Calculated properties

r2SCAN gives TiNi2B4 in #71 a density of electronic states at εF of 0.38 per eV per atom.
r²SCAN+rVV10 predicts that La7MnCl12 in R-3 has an average volume per atom of 32.1 A^3/atom.
HSE06 gives TlTcHBr6 in P1 a calculated bandgap energy of 2.28 eV.
r2SCAN gives ZrWB2 in #38 an interband ε2 at 3 eV of 14 and an interband ε2 at 5 eV of 17.
r2SCAN gives LiAm2RuO6 in P21/c a calculated bandgap energy of 0.05 eV.
r2SCAN gives NdCu4Al8 in #139 a Vzz at the Cu nucleus of -2.18 ×10²¹ V/m², a Cu quadrupolar asymmetry parameter ηQ of 0.66, a modulus of the copper nuclear quadrupole coupling e²Qq/h of 11.6 MHz and a max. NQR freq. (Cu) of 6.20 MHz.
r2SCAN gives VMnCoSi in #216 a d ln M/d ln V of 4.54 and a hydrostatic bulk modulus of 227 GPa.
r2SCAN predicts that IrPt3Sb8 in #148 has a L* of 79, a color coordinate a* of -2, a CIE b* of -2 and a chroma in the CIE L*a*b* colour space of 2.
r2SCAN gives AcScTeO6 in #149 an average volume per atom of 14.8 A^3/atom.
r2SCAN gives MnGaGe in #129 an interband ε2 at 3 eV of 21 and an interband ε2 at 5 eV of 12.
HSE06 gives Ag2CuSbSe4 in #121 a calculated bandgap energy of 0.00 eV.
r²SCAN+U gives PbNi2GeO6 in R3 a formation energy relative to the convex hull of 65 meV atom⁻¹, a mass density of 7.66 g cm⁻³ and an E_form (SOC) of -1.340 eV/atom.